Compound & Symmetry & Theory & Formation enthalpy [eV per atom] \\
\hline
K2RuNbO6 & Imma & r²SCAN & -2.04 \\